DFT results

optB88-vdW predicts that a (100) slab of Hf4Se (I-42d) (d_slab = 4.1 Å) has a density of electronic states g(E) within roughly 0.2 eV on either side of the Fermi level of 0.980 states/eV per atom.